Calculated properties

Within r²SCAN+rVV10, the removal of one surface atom as Pd(g) on initially bare Pd(110), after adsorbing 18.7 Cl per nm² (0.86 nm² cell) (remark: not checked against measurements; a rebuilt layer, which a real surface needn't reach; an upper bound; its electronic state is in doubt; r2SCAN+rVV10's magnetism here may be an artefact) is found to have a removal energy (at the easiest site found, with any ligands taken from the surface) of 4.35 eV. the intermediate in the aqueous cleavage of the Si-F bond of Si(OSiH3)3-F (a cluster model of fluorinated SiO2) by water (helped by HF) (3 further explicit waters, etchant at 1 mol/L, associative path; at this point: adduct) was studied in ωB97M-V/SMD//B3LYP-D4, where its Si-F Wiberg bond order (bond to the leaving group) equals 0.47, its intrinsic atomic orbital charge on the central Si equals 1.90 e and its intrinsic atomic orbital charge on the leaving F equals -0.63 e. A surface O atom (bonded to Si, and to Si of the adsorbate; 0.3 Å below the adsorbate-free surface's top heavy atom; one of 2 alike) beside the adsorbed product of the step O-H* + O-Si(nPr)Cl2* → (O)2Si(nPr)Cl* + HCl (earlier: Si(nPr)Cl3 binds at O-H and loses Cl as HCl) on non-crystalline SiO$_{2}$ carrying 4.1 OH per nm² of surface (coverage 0.69 per nm²) was studied in r²SCAN ΔSCF on r²SCAN+rVV10 geometries (remark: its lab check passed, but had no case like this; one small patch, and a learned potential made the glass; the surface is metastable, as it has a lower form; the product may have lower forms), where its core-level O 1s binding energy (from the vacuum level of the adsorbate-free surface, calibrated to one measured line) equals 538.27 eV, its core-level O 1s binding-energy shift (relative to the substrate's own line) equals 0.07 eV, its initial-state part of the O 1s shift (relative to the substrate's own line) equals 0.03 eV and its final-state (screening) part of the O 1s shift (relative to the substrate's own line) equals 0.04 eV. The reaction [C6H5S]* + HfCp(NMe2)3 → NMe2* + [C6H5S]Hf(C5H5)(NMe2)2 (HfCp(NMe2)3 = (cyclopentadienyl)tris(dimethylamido)hafnium) at a full inhibitor layer of benzenethiol (bound by PhSH + OH* → C6H5S* + H2O; 4.2 per nm²) on non-crystalline HfO$_{2}$ with 6.7 surface OH groups per square nanometer (1.19 nm² cell, gas at 10 Pa) was studied in transition-state theory on optB88-vdW//r²SCAN+rVV10 (remark: not checked against measurements; a higher saddle may lie on the way; from a constrained structure, not a true saddle; one patch of a glass that a learned potential made; with estimated vibrations), where its log10 of the net rate per site in s⁻¹, ignoring competing reactions (150 °C) equals -37.7, its log10 of the net rate per site in s⁻¹, ignoring competing reactions (250 °C) equals -31.9 and its log10 of the net rate per site in s⁻¹, ignoring competing reactions (350 °C) equals -27.9.